Computed values

formula	space group	system	functional	remark	result
Ga₅PAs₄	R3̄m	-	r2SCAN	doubtful	mean density of states in a window of roughly ±0.2 eV centred on EF 0.511 states/eV per atom
Mn3FePd4	P2/m	-0.5% biaxial strain in the (001) plane	PBEsol	-	mean density of states in a window of roughly ±0.2 eV centred on EF 0.699 states/eV per atom; spin polarization P close to the Fermi level -55.62 %; max. atomic spin moment ms 3.801 μ_B; E_strain 0.824 meV atom⁻¹; avg. in-plane stress (+ = tension) -1.633 GPa
Mn₃N	P6₃22	(101̄0) in-plane biaxial strain of +0.8%	r2SCAN	-	mean density of states in a window of roughly ±0.2 eV centred on EF 0.399 states/eV per atom; spin polarization P close to the Fermi level 4.99 %; max. atomic spin moment ms 3.201 μ_B; E_strain 1.020 meV atom⁻¹; avg. in-plane stress (+ = tension) 2.238 GPa
PdCuAuIn	Pmmm	at a pressure of 4.5 GPa	LDA	-	mean density of states in a window of roughly ±0.2 eV centred on EF 0.372 states/eV per atom; average Fermi velocity 7.505 10⁵ m/s
Zr₆Ge₂N	P3̄1m	(112̄0) in-plane biaxial strain of -2%	HSE06	-	mean density of states in a window of roughly ±0.2 eV centred on EF 0.473 states/eV per atom; E_strain 5.082 meV atom⁻¹; avg. in-plane stress (+ = tension) -2.560 GPa
Ca2Au4GaGe3	P-4m2	-0.5% uniaxial strain along [001]	LDA	-	mean density of states in a window of roughly ±0.2 eV centred on EF 0.422 states/eV per atom
SnTe (stannous telluride)	P6₃/mmc	-	PBEsol	-	mean density of states in a window of roughly ±0.2 eV centred on EF 0.187 states/eV per atom; average Fermi velocity 6.642 10⁵ m/s; total energy with respect to the I4/mmm structure -12.14 meV atom⁻¹
Mg5NiIn	P4/mmm	-	r2SCAN	-	mean density of states in a window of roughly ±0.2 eV centred on EF 0.376 states/eV per atom
Cu₂SnTe₃	Imm2	(010) in-plane biaxial strain of +1.5%	PBEsol	-	mean density of states in a window of roughly ±0.2 eV centred on EF 0.161 states/eV per atom; E_strain 3.725 meV atom⁻¹; avg. in-plane stress (+ = tension) 1.392 GPa
Cu₂InSn	Amm2	-	HSE06	-	mean density of states in a window of roughly ±0.2 eV centred on EF 0.261 states/eV per atom; average Fermi velocity 13.03 10⁵ m/s
Hf₄Ru₃Zn	P4/mmm	at a pressure of 2 GPa	AM05	-	mean density of states in a window of roughly ±0.2 eV centred on EF 0.270 states/eV per atom
TaNb2CrN4	R3m	-	r2SCAN	-	mean density of states in a window of roughly ±0.2 eV centred on EF 0.406 states/eV per atom; spin polarization P close to the Fermi level 8.42 %; max. atomic spin moment ms 2.729 μ_B